First-principles data

Task: estimate the an optimally tuned hybrid with spin-orbit coupling result for Sr2Hf7O16 (R-3).
Answer: calculated band gap 6.98 eV

Task: estimate the HSEsol result for tetragonal Cs<sub>7</sub>TlPd<sub>4</sub>I<sub>24</sub> (#121).
Answer: net magnetic moment 0.00 μB per atom